PET-OMAD-S (machine-learned potential) gives NiAs-type MoN (P63/mmc) (-0.5% biaxial strain in the (0001) plane) an energy relative to the unstrained cell of 0.896 meV/atom and a mean in-plane stress, positive in tension of -2.961 GPa.
PET-OMat-S (machine-learned potential) predicts that ordered Mg₀.₅Zn₀.₅O (P4̄m2) (+3.6% [110]/[001] shear strain) has an energy relative to the unstrained cell of 3.480 meV/atom and a shear stress of 2.545 GPa.